Computed values

* YbMnF5 [C2/c]: r²SCAN+U shifted to the HSE06 gap long-wavelength refractive index 1.88, ε_inf 3.52, real part of the complex refractive index at 589 nm 2.64, long-wavelength birefringence 0.921, birefringence value (Δn) at λ = 589 nm 2.300, lowest photon energy with direct absorption coefficient α_dir ≥ 1 μm⁻¹ 2.32 eV
* rhombohedral Mg2ScPaS6 (magnesium scandium protactinium sulfide) [R3]: r²SCAN shifted to the HSE06 gap long-wavelength refractive index 2.48, ε_inf 6.14, real part of the complex refractive index at 589 nm 2.66, long-wavelength birefringence 0.023, birefringence value (Δn) at λ = 589 nm 0.032, Abbe's number 10
* trigonal Ba3MnU2S9 (barium manganese uranium sulfide) [P-3m1]: r²SCAN+rVV10 shifted to the HSE06 gap long-wavelength refractive index 2.76, ε_inf 7.61, real part of the complex refractive index at 589 nm 3.94, long-wavelength birefringence 0.022, birefringence value (Δn) at λ = 589 nm 0.583, lowest photon energy with direct absorption coefficient α_dir ≥ 1 μm⁻¹ 1.88 eV
* tetragonal Tl3UF8 (thallium uranium fluoride) [I4/mmm]: r²SCAN+U shifted to the HSE06 gap long-wavelength refractive index 1.76, ε_inf 3.11, real part of the complex refractive index at 589 nm 1.80, long-wavelength birefringence 0.010, birefringence value (Δn) at λ = 589 nm 0.012, Abbe's number 23
* K2InCl4F [P4/mmm]: r²SCAN+rVV10 shifted to the HSE06 gap long-wavelength refractive index 1.61, ε_inf 2.61, real part of the complex refractive index at 589 nm 1.63, long-wavelength birefringence 0.066, birefringence value (Δn) at λ = 589 nm 0.072, Abbe's number 45
* C5H5Ag2Cl2NS [P21/c]: r²SCAN+rVV10 shifted to the HSE06 gap long-wavelength refractive index 2.08, ε_inf 4.34, real part of the complex refractive index at 589 nm 2.24, long-wavelength birefringence 0.358, birefringence value (Δn) at λ = 589 nm 0.577, Abbe's number 4.9
* Na2YScTe4 [P2/m]: r²SCAN shifted to the HSE06 gap + SOC long-wavelength refractive index 2.70, ε_inf 7.29, real part of the complex refractive index at 589 nm 3.30, long-wavelength birefringence 0.230, birefringence value (Δn) at λ = 589 nm 0.676, lowest photon energy with direct absorption coefficient α_dir ≥ 1 μm⁻¹ 1.97 eV
* monoclinic LaCrO4(OH) [P21/c]: r²SCAN shifted to the HSE06 gap long-wavelength refractive index 2.06, ε_inf 4.24, real part of the complex refractive index at 589 nm 2.14, long-wavelength birefringence 0.044, birefringence value (Δn) at λ = 589 nm 0.048, Abbe's number 19
* orthorhombic SrZnSnSe4 (strontium zinc tin selenide) [Ama2]: r²SCAN+rVV10 shifted to the HSE06 gap long-wavelength refractive index 2.50, ε_inf 6.26, real part of the complex refractive index at 589 nm 2.72, long-wavelength birefringence 0.240, birefringence value (Δn) at λ = 589 nm 0.322, lowest photon energy with direct absorption coefficient α_dir ≥ 1 μm⁻¹ 2.74 eV
* tetragonal Cs2TaI2Br4 [I4/mmm]: r²SCAN+rVV10 shifted to the HSE06 gap long-wavelength refractive index 2.08, ε_inf 4.31, real part of the complex refractive index at 589 nm 1.96, long-wavelength birefringence 0.111, birefringence value (Δn) at λ = 589 nm 0.018, lowest photon energy with direct absorption coefficient α_dir ≥ 1 μm⁻¹ 1.42 eV
* monoclinic K2Cd2SnTe4 (potassium cadmium tin telluride) [C2/m]: r²SCAN+rVV10 shifted to the HSE06 gap long-wavelength refractive index 2.82, ε_inf 7.96, real part of the complex refractive index at 589 nm 3.35, long-wavelength birefringence 0.075, birefringence value (Δn) at λ = 589 nm 0.148, lowest photon energy with direct absorption coefficient α_dir ≥ 1 μm⁻¹ 2.07 eV
* Y2VO5 [P212121]: r²SCAN+U shifted to the HSE06 gap long-wavelength refractive index 2.06, ε_inf 4.24, real part of the complex refractive index at 589 nm 2.13, long-wavelength birefringence 0.135, birefringence value (Δn) at λ = 589 nm 0.179, Abbe's number 17
* orthorhombic HoMn2O5 (holmium manganese oxide) [Pbam]: r²SCAN+U shifted to the HSE06 gap long-wavelength refractive index 2.26, ε_inf 5.10, real part of the complex refractive index at 589 nm 2.36, long-wavelength birefringence 0.171, birefringence value (Δn) at λ = 589 nm 0.186, Abbe's number 17
* triclinic C12H9AuCl3N3 [P-1]: r²SCAN+rVV10 shifted to the HSE06 gap long-wavelength refractive index 1.94, ε_inf 3.77, real part of the complex refractive index at 589 nm 2.03, long-wavelength birefringence 0.312, birefringence value (Δn) at λ = 589 nm 0.351, lowest photon energy with direct absorption coefficient α_dir ≥ 1 μm⁻¹ 2.51 eV
* triclinic AlW3O8 (aluminum tungsten oxide) [P-1]: r²SCAN+U shifted to the HSE06 gap long-wavelength refractive index 2.60, ε_inf 6.75, real part of the complex refractive index at 589 nm 2.79, long-wavelength birefringence 0.251, birefringence value (Δn) at λ = 589 nm 0.637, lowest photon energy with direct absorption coefficient α_dir ≥ 1 μm⁻¹ 1.19 eV
* orthorhombic TlHgAlF6 (thallium mercury aluminum fluoride) [Imma]: r²SCAN shifted to the HSE06 gap long-wavelength refractive index 1.66, ε_inf 2.75, real part of the complex refractive index at 589 nm 1.69, long-wavelength birefringence 0.008, birefringence value (Δn) at λ = 589 nm 0.007, Abbe's number 34
* BaSr7Mn2Ti6O24 [Amm2]: r²SCAN+U shifted to the HSE06 gap long-wavelength refractive index 2.29, ε_inf 5.25, real part of the complex refractive index at 589 nm 2.42, long-wavelength birefringence 0.030, birefringence value (Δn) at λ = 589 nm 0.070, lowest photon energy with direct absorption coefficient α_dir ≥ 1 μm⁻¹ 2.65 eV
* NiFe3Cr2(PO4)6 [P1]: r²SCAN+U shifted to the HSE06 gap long-wavelength refractive index 2.05, ε_inf 4.19, real part of the complex refractive index at 589 nm 1.36, long-wavelength birefringence 0.249, birefringence value (Δn) at λ = 589 nm 0.706, lowest photon energy with direct absorption coefficient α_dir ≥ 1 μm⁻¹ 1.53 eV
* monoclinic YIn2AlS6 (yttrium indium aluminum sulfide) [C2/c]: r²SCAN+rVV10 shifted to the HSE06 gap long-wavelength refractive index 2.35, ε_inf 5.51, real part of the complex refractive index at 589 nm 2.48, long-wavelength birefringence 0.078, birefringence value (Δn) at λ = 589 nm 0.098, Abbe's number 13
* C9H12LiNO3 [P-1]: r²SCAN+rVV10 shifted to the HSE06 gap long-wavelength refractive index 1.65, ε_inf 2.72, real part of the complex refractive index at 589 nm 1.67, long-wavelength birefringence 0.208, birefringence value (Δn) at λ = 589 nm 0.230, Abbe's number 37
* monoclinic Hg4CdAs2I4 [P21]: r²SCAN+rVV10 shifted to the HSE06 gap long-wavelength refractive index 2.61, ε_inf 6.79, real part of the complex refractive index at 589 nm 2.96, long-wavelength birefringence 0.071, birefringence value (Δn) at λ = 589 nm 0.112, lowest photon energy with direct absorption coefficient α_dir ≥ 1 μm⁻¹ 1.87 eV
* GaAl3N4 [Cm]: r²SCAN shifted to the HSE06 gap long-wavelength refractive index 2.05, ε_inf 4.20, real part of the complex refractive index at 589 nm 2.09, long-wavelength birefringence 0.035, birefringence value (Δn) at λ = 589 nm 0.039, Abbe's number 40
* trigonal CsBiHgCl6 (cesium bismuth mercury chloride) [P312]: r²SCAN+rVV10 shifted to the HSE06 gap long-wavelength refractive index 1.81, ε_inf 3.29, real part of the complex refractive index at 589 nm 1.86, long-wavelength birefringence 0.015, birefringence value (Δn) at λ = 589 nm 0.018, Abbe's number 23
* monoclinic K2Hg2IrO6 (potassium mercury iridium oxide) [C2/m]: r²SCAN shifted to the HSE06 gap long-wavelength refractive index 2.17, ε_inf 4.73, real part of the complex refractive index at 589 nm 2.96, long-wavelength birefringence 0.625, birefringence value (Δn) at λ = 589 nm 1.953, lowest photon energy with direct absorption coefficient α_dir ≥ 1 μm⁻¹ 2.11 eV
* Sc2OSe2 [C2/m]: r²SCAN shifted to the HSE06 gap long-wavelength refractive index 2.57, ε_inf 6.58, real part of the complex refractive index at 589 nm 2.79, long-wavelength birefringence 0.376, birefringence value (Δn) at λ = 589 nm 0.576, lowest photon energy with direct absorption coefficient α_dir ≥ 1 μm⁻¹ 2.59 eV
* rhombohedral SrHg(SeO3)2 [R-3]: r²SCAN shifted to the HSE06 gap long-wavelength refractive index 1.92, ε_inf 3.68, real part of the complex refractive index at 589 nm 1.96, long-wavelength birefringence 0.157, birefringence value (Δn) at λ = 589 nm 0.170, Abbe's number 28
* orthorhombic C8H17Cl4N3O4Sn [Ima2]: r²SCAN+rVV10 shifted to the HSE06 gap long-wavelength refractive index 1.64, ε_inf 2.68, real part of the complex refractive index at 589 nm 1.65, long-wavelength birefringence 0.006, birefringence value (Δn) at λ = 589 nm 0.006, Abbe's number 50
* triclinic CsBi2Br7 (cesium bismuth bromide) [P-1]: r²SCAN shifted to the HSE06 gap + SOC long-wavelength refractive index 2.22, ε_inf 4.91, real part of the complex refractive index at 589 nm 2.41, long-wavelength birefringence 0.035, birefringence value (Δn) at λ = 589 nm 0.044, Abbe's number 6.2
* orthorhombic MgNiO3 (magnesium nickel oxide) [Pnma]: r²SCAN+U shifted to the HSE06 gap long-wavelength refractive index 3.51, ε_inf 12.3, real part of the complex refractive index at 589 nm 3.97, long-wavelength birefringence 0.428, birefringence value (Δn) at λ = 589 nm 1.122, lowest photon energy with direct absorption coefficient α_dir ≥ 1 μm⁻¹ 1.22 eV
* ThTi2O6 [C2/m]: r²SCAN shifted to the HSE06 gap long-wavelength refractive index 2.14, ε_inf 4.58, real part of the complex refractive index at 589 nm 2.20, long-wavelength birefringence 0.038, birefringence value (Δn) at λ = 589 nm 0.044, Abbe's number 27
* monoclinic MgSiS3 [P21/m]: r²SCAN+rVV10 shifted to the HSE06 gap long-wavelength refractive index 2.18, ε_inf 4.75, real part of the complex refractive index at 589 nm 2.25, long-wavelength birefringence 0.117, birefringence value (Δn) at λ = 589 nm 0.135, Abbe's number 22
* cubic ZrTe3O8 [Ia-3]: r²SCAN shifted to the HSE06 gap long-wavelength refractive index 2.07, ε_inf 4.27, real part of the complex refractive index at 589 nm 2.12, Abbe's number 27, lowest photon energy with direct absorption coefficient α_dir ≥ 1 μm⁻¹ 5.11 eV, calculated absorption onset energy minus bandgap 0.02 eV